r²SCAN-D4/SMD//B3LYP-D4 run on aqueous Hf-O scission with HF2⁻ as the etching species (HfF3-OHf(OH)3 cluster for HfO2), 3 further explicit waters, etchant at 1 mol/L, a path on which the metal first binds the new group (remark: this method missed its lab check; includes the metal's uptake of water; the metal may hold too few waters; forms with a further bridge, which can be much lower, were left out) finished: ΔG of the product complex vs. separated reactants (25 °C) = -186.6 kJ/mol
LC-ωPBE-D3(BJ)/SMD//B3LYP-D4 run on Si-Si cleavage by HF2⁻(aq) in SiGe modeled as the SiF3-Si(SiH3)2GeH3 cluster, 3 further explicit waters, etchant at 1 mol/L, associative path (remark: this method missed its lab check) finished: ΔG of the product complex vs. separated reactants (25 °C) = -122.1 kJ/mol
PBE0-D3(BJ)/SMD//B3LYP-D4 run on H2O2-induced Zr–N bond breaking without O–O dissociation at an oxidized zirconium nitride surface in water (cluster model: ZrF3-NHZr(OH)3), 3 further explicit waters, etchant at 1 mol/L, a path on which the metal first binds the new group (remark: this method missed its lab check; includes the metal's uptake of water; the metal may hold too few waters; forms with a further bridge, which can be much lower, were left out) finished: ΔG of the product complex vs. separated reactants (25 °C) = -218.4 kJ/mol
r²SCAN-D4/SMD//B3LYP-D4 run on aqueous Si-Ge scission with NH2O⁻ as the etching species (SiH(GeH3)(OH)-GeH3 cluster for SiGe), 3 further explicit waters, etchant at 1 mol/L, associative path (remark: this method missed its lab check) finished: ΔG of the product complex vs. separated reactants (25 °C) = -85.2 kJ/mol
LC-ωPBE-D3(BJ)/SMD//B3LYP-D4 run on Si-N bond breaking by H2O (NH3-assisted, aqueous, Si3N4 cluster model Si(NH2)(OH)2-N(SiH3)2), 3 further explicit waters, etchant at 1 mol/L, associative path (remark: this method missed its lab check) finished: ΔG of the product complex vs. separated reactants (25 °C) = -28.0 kJ/mol
r²SCAN-D4/SMD//B3LYP-D4 run on the aqueous cleavage of the Si-O bond of Si(OH)3-OGa(OH)2(H2O) (a cluster model of a silicate of Ga) by HF, 3 further explicit waters, etchant at 1 mol/L, associative path (remark: this method missed its lab check; includes the metal's uptake of water; the metal may hold too few waters; forms with a further bridge, which can be much lower, were left out) finished: ΔG of the product complex vs. separated reactants (25 °C) = -23.5 kJ/mol
DLPNO-CCSD(T)/CBS//B3LYP-D4 plus ωB97M-V/SMD solvation run on the aqueous cleavage of the Si-B bond of Si(OH)3-BH3⁻ (a cluster model of boron-doped silicon) by F⁻, 3 further explicit waters, etchant at 1 mol/L, dissociative path (remark: this method missed its lab check; continuum solvation is poor at so high a charge) finished: ΔG of the product complex vs. separated reactants (25 °C) = -71.6 kJ/mol
r²SCAN-D4/SMD//B3LYP-D4 run on Zn–S bond oxidation in Zn(OH)(H2O)2-SH (ZnS cluster model) by aqueous Br2, 3 further explicit waters, etchant at 1 mol/L, multistep oxidation (remark: this method missed its lab check; includes the metal's uptake of water; the metal may hold too few waters) finished: ΔG of the product complex vs. separated reactants (25 °C) = -122.6 kJ/mol
ωB97M-V/C-PCM//B3LYP-D4 run on the aqueous cleavage of the Si-N bond of Si(NHSiH3)2(NH2)-NHSiH3 (a cluster model of silicon nitride) by two HF, 3 further explicit waters, etchant at 1 mol/L, its parts already together, associative path (remark: this method missed its lab check) finished: ΔG of the product complex vs. separated reactants (25 °C) = -86.2 kJ/mol
PBE0-D3(BJ)/SMD//B3LYP-D4 run on aqueous cleavage of the Si-Si bond of Si(NH2)3-SiH3 (a cluster model of silicon-rich nitride) by water, 3 further explicit waters, in pure water, associative path (remark: this method missed its lab check) finished: ΔG of the product complex vs. separated reactants (25 °C) = -105.2 kJ/mol
r²SCAN-D4/SMD//B3LYP-D4 run on aqueous cleavage of the Si-O bond of Si(OH)-O at a corner of the prism Si6O9, on the edge between its two triangles, whose other corners bear H (a cluster model of SiO2) by water (helped by H3PO4), 3 further explicit waters, etchant at 1 mol/L, associative path (remark: this method missed its lab check) finished: ΔG of the product complex vs. separated reactants (25 °C) = 14.4 kJ/mol
ωB97M-V/SMD//B3LYP-D4 run on aqueous Si–N bond breaking in Si(NHSiH3)(OH)2–NHSiH3 (model cluster for silicon nitride) by the HO2⁻ ion without breaking its O–O bond, 3 further explicit waters, etchant at 1 mol/L, associative path (remark: this method missed its lab check) finished: ΔG of the product complex vs. separated reactants (25 °C) = -21.9 kJ/mol
LC-ωPBE-D3(BJ)/SMD//B3LYP-D4 run on the aqueous cleavage of the Si-N bond of Si(OH)3-NH2 (a cluster model of silicon nitride) by HF2⁻, 1 further explicit water, etchant at 1 mol/L, associative path (remark: this method missed its lab check; with so few waters the separated reactants lie too high, so the etchant seems too reactive) finished: ΔG of the product complex vs. separated reactants (25 °C) = -35.8 kJ/mol
ωB97M-V/SMD//B3LYP-D4 run on wet-etch step in which HF in water breaks the Si-O bond of the SiO2 cluster model SiF3-OSiH3, 2 further explicit waters, etchant at 1 mol/L, associative path (remark: this method missed its lab check) finished: ΔG of the product complex vs. separated reactants (25 °C) = 9.3 kJ/mol
ωB97M-V/C-PCM//B3LYP-D4 run on wet-etch step in which H3PO4 in water breaks the Ti-O bond of the TiO2 cluster model TiF3-OTi(OH)3, 3 further explicit waters, etchant at 1 mol/L, a path on which the metal first binds the new group (remark: this method missed its lab check; includes the metal's uptake of water; the metal may hold too few waters; forms with a further bridge, which can be much lower, were left out) finished: ΔG of the product complex vs. separated reactants (25 °C) = -30.9 kJ/mol
ωB97M-V/SMD//B3LYP-D4 run on aqueous Si-N acid hydrolysis of SiF3-N(SiH3)2 (SiN cluster model) with H3O⁺, 1 further explicit water, etchant at 1 mol/L, associative path (remark: this method missed its lab check; with so few waters the separated reactants lie too high, so the etchant seems too reactive) finished: ΔG of the product complex vs. separated reactants (25 °C) = -9.4 kJ/mol